Computed values

F-for-O substitution in amorphous Ga-Zn oxide with 1 Ga to every 5 Zn, site-averaged value by HISS (remark: a learned potential made the glass; not checked against measurements; some of its traps are shallow in r2SCAN, and may ionise in a larger cell) => transition level below conduction band (+1/-1) -0.16 eV
antimonselite (Sb2Se3), phosphorus atom occupying an antimony lattice site, 4c Wyckoff site, 6 Se neighbors, mean distance 2.95 Å by HSE06 (remark: a charge may not be stable) => transition level below conduction band (0/-2) 0.12 eV
interstitial oxygen in low-density amorphous InGaZnO4 (5.24 g/cm³), at a site where it rests at charge 0 as a peroxide ion, with O bonded to Zn at 1.96 Å, Zn at 2.10 Å, In at 2.23 Å, and O bonded to Zn at 2.01 Å, In at 2.32 Å by HISS (remark: a learned potential made the glass; not checked against measurements, and a related check on crystals missed; a single hole may be bound too weakly; one site in one model; a lower form exists) => transition level below conduction band (-1/-2) 1.68 eV, transition level above valence band (-1/-2) 1.85 eV
self-trapped holes (a peroxide at charge +2) in amorphous Ga-Zn oxide (Ga:Zn = 1:1), localized within a few Å of an O site at the valence band maximum, originally coordinated by one Ga (1.85 Å) and two Zn (1.92, 2.04 Å) by DD-PBE0 (remark: a learned potential made the glass; not checked against measurements, and a related check on crystals missed; a single hole may be bound too weakly; one site in one model; a lower form of another sort isn't counted) => transition level below conduction band (+2/+1) 1.70 eV, transition level below conduction band (+1/0) 3.48 eV, transition level above valence band (+2/+1) 2.71 eV, transition level above valence band (+1/0) 0.93 eV
oxygen vacancy in amorphous In–Y–O (In:Y = 5:1), site-averaged value by DD-PBE0 (remark: a learned potential made the glass; not checked against measurements; some of its traps are shallow in r2SCAN, and may ionise in a larger cell; leaves out sites that trap nothing; at some sites another trap is over 1 eV lower) => transition level below conduction band (+2/0) -0.09 eV, transition level below conduction band (+2/0, after any downhill hop at each charge) -0.20 eV, transition level below conduction band (+2/0, with both charges kept at one site) 0.24 eV
interstitial oxygen in amorphous Ga2O3, site where the 0 charge state forms a peroxide anion, each O coordinated to two Ga, at 1.95 and 1.97 Å for one O and 1.91 and 2.03 Å for the other by DD-PBE0 (remark: a learned potential made the glass; not checked against measurements, and a related check on crystals missed; a single hole may be bound too weakly; one site in one model; includes a lasting rearrangement of the glass) => transition level below conduction band (-1/-2) 2.59 eV, transition level above valence band (-1/-2) 2.29 eV
amorphous indium gallium zinc oxide (In:Ga:Zn = 2:1:3 in atomic ratio) with interstitial oxygen, at a site where it rests at charge 0 as a peroxide ion, with O bonded to Ga at 1.91 Å, In at 2.38 Å, and O bonded to Zn at 2.01 Å, Zn at 2.02 Å, Zn at 2.15 Å by r²SCAN (remark: a learned potential made the glass; not checked against measurements, and a related check on crystals missed; a single hole may be bound too weakly; one site in one model; includes a lasting rearrangement of the glass) => transition level below conduction band (-1/-2) 0.81 eV, transition level above valence band (-1/-2) 0.19 eV
interstitial O in amorphous In-Ga-Zn oxide (In:Ga:Zn = 1:4:1), at a site where it rests at charge 0 as a peroxide ion, with O bonded to Ga at 1.92 Å, Ga at 1.95 Å, and O bonded to Ga at 2.03 Å, Zn at 2.06 Å by r²SCAN (remark: a learned potential made the glass; not checked against measurements, and a related check on crystals missed; a single hole may be bound too weakly; one site in one model; includes a lasting rearrangement of the glass) => transition level below conduction band (0/-1) 0.72 eV, transition level below conduction band (-1/-2) 1.24 eV, transition level above valence band (-1/-2) 0.65 eV
an interstitial O2 molecule in amorphous In-Ga-Zn oxide (In:Ga:Zn = 2:1:2), at a site beside a void where it rests at charge 0 as a triplet O2 molecule, with O bonded to no metal, and O bonded to no metal by HSE06 (remark: a learned potential made the glass; not checked against measurements, and a related check on crystals missed; one site in one model; includes a lasting rearrangement of the glass) => transition level below conduction band (0/-2) 0.70 eV, transition level below conduction band (0/-1) 0.38 eV
amorphous indium tungsten zinc oxide (In:W:Zn = 3:1:2 in atomic ratio) with interstitial hydrogen, S4 (155-atom structural model) by HISS (remark: a learned potential made the glass; not checked against measurements) => transition level below conduction band (+1/-1, between each charge's most stable site, counting only the hydride at -1) -0.23 eV, transition level below conduction band (+1/-1, between each charge's most stable site) 0.01 eV
interstitial hydrogen in amorphous SnO2, site-averaged value by DD-PBE0 (remark: a learned potential made the glass; not checked against measurements) => transition level below conduction band (+1/-1, counting only the hydride at -1) -1.20 eV
molecular O2 at an interstitial site in a-In-Ga-O (In:Ga atomic ratio 1:5), adjacent to a void, where the charge 0 state is a triplet O2 molecule with no metal bound to either O by HSE06 (remark: a learned potential made the glass; not checked against measurements, and a related check on crystals missed; one site in one model) => transition level below conduction band (0/-2) 0.93 eV, transition level below conduction band (0/-1) 1.19 eV, transition level below conduction band (-1/-2) 0.67 eV
a-In-Zn-O (In:Zn = 2:1) containing an O_i defect, site whose relaxed geometry at charge 0 is a peroxide anion, cation neighbors In at 2.11 and 2.23 Å for one O, Zn at 1.97 Å and In at 2.20 Å for its partner by HSE06 (remark: a learned potential made the glass; not checked against measurements, and a related check on crystals missed; the RPA puts such levels lower in energy; one site in one model; includes a lasting rearrangement of the glass) => transition level below conduction band (0/-2) 0.74 eV